Computed values

| Compound | Case | Method | Remark | Log10 of the rate constant of the reaction from the adsorbed state in s⁻¹ (250 °C) |
|---|---|---|---|---|
| amorphous HfO2 with 6.7 OH per nm² | reaction [C2H5S]* + HfCp(NMe2)3 → NMe2* + [C2H5S]Hf(C5H5)(NMe2)2 (HfCp(NMe2)3 = (cyclopentadienyl)tris(dimethylamido)hafnium) at a full inhibitor layer of ethanethiol (bound by EtSH + OH* → C2H5S* + H2O; 3.3 per nm²), 1.19 nm² cell, gas at 10 Pa | transition-state theory on HSE06-D3(BJ)//r2SCAN+rVV10 | not checked against measurements; an unconfirmed saddle; one patch of a glass that a learned potential made; with estimated vibrations | -2.3 |
| a-Si3N4 with 4.3 NH2/nm² and 4.3 NH/nm² | reaction RuO4 → RuO4* (in which the surface's Si-N bond parts) at a full inhibitor layer of acetic acid (bound by AcOH + NH2* → C2H3O2* + NH3; 4.3 per nm²), 1.16 nm² surface unit cell, gas-phase pressure of 10 Pa | transition-state theory on optB88-vdW//r2SCAN+rVV10 | not checked against measurements; from a constrained structure, not a true saddle; its edge-sharing tetrahedra may be unusually reactive; its electronic state is in doubt; one patch of a glass that a learned potential made; the slab has a lower form; with estimated vibrations | -29.4 |
| amorphous SiO2 with 4.1 OH per nm² | reaction O-H* + HfCp(NMe2)3 → O-Hf(C5H5)(NMe2)2* + HNMe2 (HfCp(NMe2)3 = (cyclopentadienyl)tris(dimethylamido)hafnium) at a full inhibitor layer of butyltrihydroxysilane (bound by Si(nBu)(OH)3 + H* → SiC4H11O2* + H2O; 2.8 per nm²), 1.45 nm² cell, gas at 10 Pa | transition-state theory on rev-vdW-DF2//r2SCAN+rVV10 | not checked against measurements; an unconfirmed saddle; one patch of a glass that a learned potential made; the slab has a lower form; with estimated vibrations | -3.9 |
| clean W(110) surface | reaction SiH3(NiPr2) → SiH3* + NiPr2* (SiH3(NiPr2) = (diisopropylamino)silane) at a full inhibitor layer of butanethiol (bound by BuSH → C4H9* + S* + ½ H2; 2.7 per nm²), 1.48 nm² surface unit cell, gas-phase pressure of 10 Pa | transition-state theory on optB88-vdW//r2SCAN+rVV10 | not checked against measurements; an unconfirmed saddle; the inhibitors move aside, over an unknown barrier; with estimated vibrations | -4.5 |
| Cu2O(100) with 5.6 bridging OH per 100 Å² (model for the native oxide on copper) | reaction Ti(NMe2)4 → Ti(NMe2)3* + NMe2* (with further changes of bonds; Ti(NMe2)4 = tetrakis(dimethylamido)titanium), 1.43 nm² surface unit cell, gas-phase pressure of 10 Pa | transition-state theory on HSE06-D3(BJ)//r2SCAN+rVV10 | r2SCAN+rVV10 missed its lab check on sticking probabilities; with estimated vibrations | 3.5 |
| clean Ru(0001) surface | reaction [C4H9S]* + Hf(OtBu)4 → OtBu* + [C4H9S]Hf(OtBu)3 (Hf(OtBu)4 = tetrakis(tert-butoxo)hafnium) at a full inhibitor layer of butanethiol (bound by BuSH → C4H9S* + ½ H2; 5.7 per nm²), less one molecule per cell,, 1.57 nm² surface unit cell, gas-phase pressure of 10 Pa | transition-state theory on rev-vdW-DF2//r2SCAN+rVV10 | not checked against measurements; a surface atom is drawn up, over an unknown barrier; an inhibitor lifts off the surface, over an unknown barrier; from a constrained structure, not a true saddle; with estimated vibrations | -52.9 |
| amorphous Al2O3 with 7.2 OH per nm² | reaction [C6H5N]H* + HfCl4 → [C6H5N]HfCl3* + HCl at a full inhibitor layer of aniline (bound by aniline + OH* → C6H6N* + H2O; 4.5 per nm²), less one molecule per cell,, 1.11 nm² cell, gas at 10 Pa | transition-state theory on HSE06-D3(BJ)//r2SCAN+rVV10 | not checked against measurements; one patch of a glass that a learned potential made; the slab has a lower form; with estimated vibrations | -4.0 |
| H-passivated Si(100)-2×1 with each dimer atom bonded to one H | reaction Si-H* + GeH4 → Si-GeH3* + H2, 1.18 nm² surface unit cell, gas-phase pressure of 10 Pa | transition-state theory on optB88-vdW//r2SCAN+rVV10 | r2SCAN+rVV10 missed its lab check on sticking probabilities; a lower path may exist; with estimated vibrations | -8.1 |